Simulation summary

| Compound | Space group | System | Functional | Remark | Na-O bond length (6 nearest O atoms) [angstrom] | Na–O bond-stretching stiffness for each of the 6 O atoms closest to Na [eV/Å²] |
|---|---|---|---|---|---|---|
| ZnInGaO4 | R3m, No. 160 | Na_{In} center, ordered structure, -2 charge state | HSE06 | its small supercell probably lowers the symmetry | 2.35 | 1.0 |